Simulation summary

| Formula | Space group | Case | Theory | Seebeck coefficient S at T = 900 K and doping concentration 1e+18 cm⁻³ [μV/K] | Seebeck coefficient S at T = 900 K and doping concentration 1e+19 cm⁻³ [μV/K] | Seebeck coefficient S at T = 900 K and doping concentration 1e+20 cm⁻³ [μV/K] |
|---|---|---|---|---|---|---|
| Cu2Mg2Sr3Sb4 | P-3m1, no. 164 | holes in the valence band | HSE06 with spin–orbit coupling | 202 | 253 | 112 |